Simulation summary

Q: What does HSE06 without dispersion (on r2SCAN+rVV10's structures) give for MnSn2Se4 (R-3m) (scheme: MBD-FI, parts: layers)?
A: The exfoliation energy in HSE06 without a dispersion term is 0.1 meV/Å².

Task: estimate the HSE06 without dispersion (on r2SCAN+rVV10's structures) result for Nb3Te4S2 (C2/m) (scheme: MBD-FI, parts: layers).
Answer: exfoliation energy in HSE06 without a dispersion term 2.5 meV/Å²

Q: What does HSE06 without dispersion (on r2SCAN+rVV10's structures) give for lead sulfide (Cmcm) (scheme: MBD-FI, parts: layers)?
A: The exfoliation energy in HSE06 without a dispersion term is 4.4 meV/Å².

Q: What does HSE06 without dispersion (on r2SCAN+rVV10's structures) give for 1T-platinum diselenide (P-3m1) (scheme: MBD-FI, parts: layers)?
A: The exfoliation energy in HSE06 without a dispersion term is -4.5 meV/Å².

Task: estimate the HSE06 without dispersion (on r2SCAN+rVV10's structures) result for Ta2NiSe4 (P-3m1) (scheme: MBD-FI, parts: layers).
Answer: exfoliation energy in HSE06 without a dispersion term -1.3 meV/Å²

Task: estimate the HSE06 without dispersion (on r2SCAN+rVV10's structures) result for cadmium hydroxychloride (P63mc) (scheme: MBD-FI, parts: layers).
Answer: exfoliation energy in HSE06 without a dispersion term 25.6 meV/Å²

Task: estimate the HSE06 without dispersion (on r2SCAN+rVV10's structures) result for CrNbTe5 (P21/m) (scheme: MBD-FI, parts: layers).
Answer: exfoliation energy in HSE06 without a dispersion term 0.8 meV/Å²

Q: What does HSE06 without dispersion (on r2SCAN+rVV10's structures) give for PbBiS2F (P4/nmm) (scheme: MBD-FI, parts: layers)?
A: The exfoliation energy in HSE06 without a dispersion term is 13.6 meV/Å².

Q: What does HSE06 without dispersion (on r2SCAN+rVV10's structures) give for Co(C5H3ON4)(N3)·H2O (P21/c) (scheme: MBD-FI, parts: layers)?
A: The exfoliation energy in HSE06 without a dispersion term is 14.3 meV/Å².